{"formula": "LaNiCuSi2", "sg": "I-4m2", "case": "(100) surface, 4.1 Å film", "xc": "HISS", "calculated Eg [eV]": 0.00}
{"formula": "In4GaBAs6", "sg": "P1", "case": "neutral vacancy on the In sublattice (site 3 of 4), 36-atom cell, from the pure elements", "xc": "HSE", "remark": "doubtful: it includes the strain energy of another functional's geometry", "formation enthalpy [eV]": 3.39}
{"formula": "AgP2VS6", "case": "neutral vacancy on the S sublattice (site 1 of 3) in a sheet, 20-atom cell", "xc": "GGA-PBEsol", "remark": "not the ground state", "electronic density of states near the Fermi level (within about 0.4 eV) [states/eV per atom]": 0.314, "degree of spin polarisation around EF [%]": 13.08, "total spin moment ms of the cell [μB]": 2.099, "highest spin moment of any atom [μB]": 1.160}
{"formula": "SrSeO3", "sg": "P21/m", "case": "(001) face, 18.7 Å film", "xc": "PBEsol+D3(BJ)", "electron affinity [eV]": 1.85}